Computed values

Crystal	Case	Theory	Remark	Result
α-cristobalite SiO2(101) with 4.9 single silanols per nm²	etch step (*O)Si(OH)3 + HCOOH(g) → *OH + Si(OCHO)(OH)3(g) (HCOOH breaking the last Si-O back bond; once the site has reacted with 2 H2O), 1.63 nm² cell	HSE06-D3(BJ)//r2SCAN+rVV10	-	calculated gap of the thin slab with its surface states (before the step) 7.71 eV; highest occupied level of the slab (before the step, relative to vacuum) -9.18 eV; lowest unoccupied level of the slab (before the step, relative to vacuum) -1.47 eV; calculated gap of the thin slab with its surface states (at the transition state) 7.24 eV; calculated gap of the thin slab with its surface states (after the step, with any gaseous product gone) 7.45 eV; highest occupied level of the slab (after the step, with any gaseous product gone, relative to vacuum) -8.79 eV
amorphous Si3N4 surface terminated with 4.3 NH2 and 4.3 NH per nm²	etch step (*N)3Si(NH2) + HCl(g) → (*N)3SiCl + NH3(g) (HCl replacing NH2), at the silicon atom originally bound to nitrogen at 1.73, 1.73, 1.79 and 1.79 Å, with the 1.73 Å bond being cleaved, 1.16 nm² slab model	r2SCAN+rVV10	its edge-sharing tetrahedra may be unusually reactive; one patch of a glass that a learned potential made; one site of one small amorphous model; the surface is metastable, as it has a lower form	calculated gap of the thin slab with its surface states (after the step, with any gaseous product gone) 3.88 eV
fluorine-passivated Si(100)-2×1 surface with one fluorine atom on each dimer atom	etch step (*Si)2(*SiF)SiF + HF(g) → (*Si)(*SiF)SiF2 + *SiH (HF breaking the Si-Si back bond; doped with P; P in place of a subsurface Si, two bonds from the site), cell area 1.18 nm²	HSE06-D3(BJ)//r2SCAN+rVV10	a state is metallic, and so sensitive to the k-mesh; its electronic state is in doubt; its k-points omit Γ, so the gap may be too wide	calculated gap of the thin slab with its surface states (before the step) 0.00 eV; calculated gap of the thin slab with its surface states (at the transition state) 0.00 eV
hydrogen-passivated Ge(100)-2×1 surface with one hydrogen atom on each dimer atom	etch step (*Ge)2GeF2 + HCl(g) → (*Ge)GeClF2 + *GeH (HCl breaking the Ge-Ge back bond; once the site has reacted with 1 HF), cell area 1.28 nm²	HSE06-D3(BJ)//r2SCAN+rVV10	its k-points omit Γ, so the gap may be too wide	calculated gap of the thin slab with its surface states (before the step) 1.84 eV; highest occupied level of the slab (before the step, relative to vacuum) -5.46 eV; lowest unoccupied level of the slab (before the step, relative to vacuum) -3.62 eV; calculated gap of the thin slab with its surface states (at the transition state) 1.44 eV; calculated gap of the thin slab with its surface states (with the products adsorbed) 1.85 eV
H-covered Si0.5Ge0.5(100) surface (2×1, 1 H on each dimer atom)	etch step (*Si)Si(OH)3 + H2O(g) + H2O(g) → *SiH + H2O(g) + Si(OH)4(g) (H2O breaking the last Si-Si back bond, with a second H2O as the proton's relay; once the site has reacted with 2 H2O), 1.22 nm² cell, at the silicon atom that initially has bonds of 1.63, 1.64 and 1.65 Å to oxygen and 2.36 Å to silicon and loses the 2.36 Å bond	HSE06-D3(BJ)//r2SCAN+rVV10	its k-points omit Γ, so the gap may be too wide; may include the relief of strain in an etched pit; one random arrangement of the alloy	calculated gap of the thin slab with its surface states (after the step, with any gaseous product gone) 2.23 eV; highest occupied level of the slab (after the step, with any gaseous product gone, relative to vacuum) -5.29 eV; lowest unoccupied level of the slab (after the step, with any gaseous product gone, relative to vacuum) -3.06 eV